When the zinc gallium oxide ZnGa10O16 (No. 160) is calculated with DFT (r2SCAN), the volume is 10 Å³/atom.

We ran DFT (r2SCAN) on Sc5Pt4Ge6 (Immm) and found that its ratio of the second-greatest to the greatest of the three principal plasma energies is 0.71, its share of sunlight that a flat surface absorbs is 51 %, its transmittance of daylight through a film 200 nm thick is 0.00 %, its plasmonic quality −ε1/ε2 at 555 nm is 0.00, its reflectance at 555 nm is 49 % and its contrast of the reflectance between polarisations at 555 nm is 11 points.

When TiMn2Al5 (I4/mmm) is calculated with phonons alone in PBEsol, with the spins held in order, at 300 K, the phonon-limited mean free path of electrons at 300 K is 9.8 nm and the phonon-limited resistivity at 300 K is 23.61 μΩ cm.

When the (100) perovskite BaHfS3 surface is calculated with r²SCAN+rVV10, the ionization energy is 6.2 eV.

We ran r²SCAN+rVV10 on the (101) Cu2GeSe4 surface (No. 121) and found that its surface energy is 0.5 J/m2.

We ran Meep, on r²SCAN+rVV10 on the sodium titanium selenide Na3TiSe3 (No. 12) (gap: own, wavelength: 193, period: 100, width: 30, height: 150) and found that its wire-grid extinction ratio at 193 nm is 26.9 dB and its wire-grid transmittance at 193 nm is 28 %.

We ran DFT (r2SCAN) on the (100) surface plane of magnesium tantalum oxide MgTa2O6 (No. 136) and found that its surface energy is 1.3 J/m2.

We ran HSE06 with spin-orbit coupling where it matters on the barium praseodymium indium telluride Ba2PrInTe5 (No. 36) (remark: without spin-orbit coupling) and found that its mean electron mass is 0.25 m_e.

When intermetallic NaPrZn7Al (No. 25) is calculated with Meep, on r²SCAN, the wire-grid extinction ratio at 365 nm is 24.2 dB and the wire-grid transmittance at 365 nm is 67 %.

When the (20-1) PdSiS3 surface (No. 12) is calculated with DFT (r2SCAN), the ionization energy is 6.2 eV.

We ran DFT (r2SCAN) on the (031) surface plane of indium gallium oxide InGaO2 (No. 46) (remark: perhaps lowered by a distortion) and found that its surface energy is 0.5 J/m2.

We ran r²SCAN with the gap of HSE06, with independent particles on MgZnSeS (P3m1) and found that its film's extinction coefficient k at 633 nm is 0.00 and its film's refractive index n at 633 nm is 2.29.